{"compound": "Li2SO4", "space_group": "#70", "system": "element: Li, temperature: 600, vacancies: 2", "method": "PET-MAD corrected by r2SCAN, by classical dynamics", "log10 of Li's tracer diffusion coefficient (or its upper limit) at 600 K with 2% of its sites empty, in dynamics under a potential corrected by DFT [cm²/s]": -5.60, "log ionic conductivity of Li (or its upper limit) at 600 K with 2% of its sites empty [log₁₀ of S/cm]": -0.30}
{"compound": "CsCl-type IrGa", "space_group": "#221", "method": "PBE", "calculated band gap [eV]": 0.00}
{"compound": "0.5-micron-thick AlIn3As3P with 1E15/cm³ doping", "method": "PBEsol", "energy above the binaries [meV per atom]": 36.5}
{"compound": "fluorite-type ScH2(111) surface", "method": "r2SCAN+rVV10", "surface energy [J/m2]": 1.05}